Computed values

Calculations on Rb2ReBr5F [I4mm] with r2SCAN+rVV10 yield a number of 2p electrons per fluorine atom in filled states of 5.6 and a centroid of the occupied F 2p PDOS (E_VBM = 0) of -4.49 eV.

Calculations on NiSnF4 [P-1] with r2SCAN+U yield a number of 3d electrons per nickel atom in filled states of 8.1, a centroid of the occupied Ni 3d PDOS (E_VBM = 0) of -2.88 eV, a number of 5s electrons per tin atom in filled states of 1.7, a centroid of the occupied Sn 5s PDOS (E_VBM = 0) of -3.50 eV, a number of 5p electrons per tin atom in filled states of 0.8 and a centroid of the occupied Sn 5p PDOS (E_VBM = 0) of -4.05 eV.

Calculations on CeGaTe2 [P21/m] with r2SCAN+rVV10 yield a number of 5d electrons per cerium atom in filled states of 2.0, a number of 4f electrons per cerium atom in filled states of 1.2, a centroid of the occupied Ce 4f PDOS (E_VBM = 0) of -0.19 eV, a number of 4s electrons per gallium atom in filled states of 1.5, a centroid of the occupied Ga 4s PDOS (E_VBM = 0) of -4.99 eV and a number of 4p electrons per gallium atom in filled states of 1.6.

Calculations on Ba2NiPt [R3m] with r2SCAN+rVV10 yield a number of 5p electrons per barium atom in filled states of 6.0, an occupied Ba 5p band centre relative to E_F of -14.06 eV, a number of 3d electrons per nickel atom in filled states of 9.0, an occupied Ni 3d band centre relative to E_F of -1.54 eV, a number of 5d electrons per platinum atom in filled states of 9.3 and an occupied Pt 5d band centre relative to E_F of -3.42 eV.